Simulation summary

The reaction O-H* + HfCl4 → O-HfCl3* + HCl at a full inhibitor layer of 1,3-dimethylimidazol-2-ylidene (bound by IMe + H* → C5H9N2*; 0.8 per nm²) on amorphous HfO2 surface bearing 6.7 OH groups per nm² (supercell area of 1.19 nm²) was studied in HSE06-D3(BJ)//r2SCAN+rVV10 (remark: not checked against measurements; one patch of a glass that a learned potential made), where its reaction energy (from the separated reactants to the separated products) equals -1.56 eV.